Computed values

Pb2Rh2O7 (No. 227) by r2SCAN → net magnetic moment μ 0.00 Bohr magnetons per atom
Ti15O14N7 (R3) by r2SCAN → net magnetic moment μ 0.00 Bohr magnetons per atom
Ti10Hg7N6 (No. 160) by PBEsol → net magnetic moment μ 0.00 Bohr magnetons per atom
Fe2PN3 (No. 36) by r2SCAN → net magnetic moment μ 0.00 Bohr magnetons per atom